CSe2Y3 [#71]
functional: r2SCAN
interband ε2 at 0.5 eV: 9.0
interband ε2 at 0.75 eV: 1.8
interband ε2 at 1 eV: 0.17
interband ε2 at 1.25 eV: 0.12
interband ε2 at 1.5 eV: 0.32
interband ε2 at 2 eV: 3.2

GaScSi [#12]
functional: r2SCAN
interband ε2 at 0.5 eV: 71
interband ε2 at 0.75 eV: 56
interband ε2 at 1 eV: 51
interband ε2 at 1.25 eV: 38
interband ε2 at 1.5 eV: 29
interband ε2 at 2 eV: 24

Ca3AgGa3Si2 [P-62m]
functional: r2SCAN
interband ε2 at 3 eV: 14
interband ε2 at 5 eV: 6.0

ordered YGa0.5Al1.5 [#25]
functional: r2SCAN
interband ε2 at 0.5 eV: 11
interband ε2 at 0.75 eV: 19
interband ε2 at 1 eV: 26
interband ε2 at 1.25 eV: 25
interband ε2 at 1.5 eV: 22
interband ε2 at 2 eV: 22

IrPPr [#109]
functional: r2SCAN
interband ε2 at 3 eV: 9.5
interband ε2 at 5 eV: 9.3

Pd5Te [#65]
functional: r2SCAN
interband ε2 at 3 eV: 11
interband ε2 at 5 eV: 5.5

BiNb6Sn [#200]
functional: r2SCAN
interband ε2 at 0.5 eV: 69
interband ε2 at 0.75 eV: 54
interband ε2 at 1 eV: 37
interband ε2 at 1.25 eV: 38
interband ε2 at 1.5 eV: 38
interband ε2 at 2 eV: 26

Al12CoFe [#38]
functional: r2SCAN
interband ε2 at 0.5 eV: 95
interband ε2 at 0.75 eV: 60
interband ε2 at 1 eV: 49
interband ε2 at 1.25 eV: 49
interband ε2 at 1.5 eV: 51
interband ε2 at 2 eV: 40

In14K3Mg20 [#221]
functional: r2SCAN
interband ε2 at 3 eV: 12
interband ε2 at 5 eV: 1.8

GaLaNiPd [#160]
functional: r2SCAN
interband ε2 at 0.5 eV: 63
interband ε2 at 0.75 eV: 30
interband ε2 at 1 eV: 22
interband ε2 at 1.25 eV: 18
interband ε2 at 1.5 eV: 18
interband ε2 at 2 eV: 17

PtScSi [#62]
functional: r2SCAN
interband ε2 at 3 eV: 11
interband ε2 at 5 eV: 10

Ni3SiZr2 [#166]
functional: r2SCAN
interband ε2 at 3 eV: 16
interband ε2 at 5 eV: 9.0

AuCu3La2Sn4 [#115]
functional: r2SCAN
interband ε2 at 3 eV: 13
interband ε2 at 5 eV: 7.5

CaSn2P2 [R-3m]
functional: r²SCAN+rVV10
interband ε2 at 0.5 eV: 0.75
interband ε2 at 0.75 eV: 3.3
interband ε2 at 1 eV: 5.9
interband ε2 at 1.25 eV: 10
interband ε2 at 1.5 eV: 12
interband ε2 at 2 eV: 12

PrRhGe [Pnma]
functional: r2SCAN
interband ε2 at 3 eV: 10
interband ε2 at 5 eV: 9.3

BaLa2Te3 [#71]
functional: r²SCAN+rVV10
interband ε2 at 0.5 eV: 20
interband ε2 at 0.75 eV: 3.8
interband ε2 at 1 eV: 1.6
interband ε2 at 1.25 eV: 2.1
interband ε2 at 1.5 eV: 3.5
interband ε2 at 2 eV: 2.1

La4SiZn3 [#123]
functional: r2SCAN
interband ε2 at 0.5 eV: 78
interband ε2 at 0.75 eV: 49
interband ε2 at 1 eV: 35
interband ε2 at 1.25 eV: 34
interband ε2 at 1.5 eV: 26
interband ε2 at 2 eV: 22

Ag8BaIn4 [#139]
functional: r2SCAN
interband ε2 at 0.5 eV: 50
interband ε2 at 0.75 eV: 38
interband ε2 at 1 eV: 37
interband ε2 at 1.25 eV: 32
interband ε2 at 1.5 eV: 28
interband ε2 at 2 eV: 12

La5IrAu2 [Pbam]
functional: r2SCAN
interband ε2 at 3 eV: 7.3
interband ε2 at 5 eV: 7.8

In6LaY [#187]
functional: r2SCAN
interband ε2 at 3 eV: 14
interband ε2 at 5 eV: 6.6

LaSeSrTe [#160]
functional: r²SCAN+rVV10
interband ε2 at 0.5 eV: 7.2
interband ε2 at 0.75 eV: 10
interband ε2 at 1 eV: 3.3
interband ε2 at 1.25 eV: 1.7
interband ε2 at 1.5 eV: 1.6
interband ε2 at 2 eV: 1.4

BiPd8Te2 [#12]
functional: r2SCAN
interband ε2 at 0.5 eV: 76
interband ε2 at 0.75 eV: 63
interband ε2 at 1 eV: 48
interband ε2 at 1.25 eV: 36
interband ε2 at 1.5 eV: 28
interband ε2 at 2 eV: 18

Pt2RhSe6 [C2/m]
functional: r²SCAN+rVV10
interband ε2 at 3 eV: 17
interband ε2 at 5 eV: 5.7

HfMg2Sc5 [#139]
functional: r2SCAN
interband ε2 at 3 eV: 9.9
interband ε2 at 5 eV: 4.7